Calculated properties

With rev-vdW-DF2, we obtain for decomposition of adsorbed CH3C(CH)NC to adsorbed CH3CCH and adsorbed CN on Co/Si-terminated CoSi(100) (remark: not checked against measurements) an energy of reaction with all species adsorbed separately of 0.43 eV. With rev-vdW-DF2//r2SCAN+rVV10, we obtain for the reaction OH* + aniline → NHPh* + H2O (surface group's replacement) on hydroxylated cubic bixbyite Y2O3(111) with 3.1 bridging OH groups per nm² (1.94 nm² supercell) (remark: not checked against measurements; the product isn't quite the equation's) a net reaction energy including product desorption, from separated reactants to separated products of 0.78 eV, an energy of reaction from isolated reactants to adsorbed products, before any product desorbs of -0.49 eV and an energy required to desorb the gaseous product of 1.27 eV.